{"formula": "LaScIn intermetallic", "sg": "P4/nmm", "case": "(100) surface, 9.4 Å film", "xc": "HSE06", "remark": "doubtful: it includes the strain energy of another functional's geometry", "γ_surf [J m-2]": 1.06}
{"formula": "MgLa2MoO6", "sg": "R-3", "case": "neutral O vacancy, 30-atom cell", "xc": "LDA", "electronic density of states near the Fermi level (within about 0.4 eV) [states/eV per atom]": 0.731, "total spin moment ms of the cell [μB]": 0.007, "max. atomic spin moment ms [μB]": 0.004}
{"formula": "ordered Hf₀.₅Ti₀.₅Te₃", "sg": "P1", "xc": "SG4", "theoretical Eg [eV]": 0.00}
{"formula": "Hf2RhAl3", "sg": "R-3m", "case": "Ni substituting for Rh, 1 in 4", "xc": "WC", "electronic density of states near the Fermi level (within about 0.4 eV) [states/eV per atom]": 0.773}